First-principles data

sodium thallium scandium bromide (Na2TlScBr6) (Fm-3m), under 8 GPa
functional: LDA
volume: 28.4 Å³/atom

ordered BiBr1.5I1.5, two-dimensional structure, in-plane uniaxial ε = +4.8%, ⊥ shortest lattice translation
functional: PW91
remark: doubtful
electron affinity: 4.24 eV

HfPd4Se5Te5 (P3m1)
functional: vdW-DF-cx
near-Fermi-level density of states (DOS, window half-width ≈ 0.4 eV): 0.443 states/eV per atom

intermetallic CoCu3 (R-3m)
functional: PBEsol
ΔHf: 0.08 eV atom⁻¹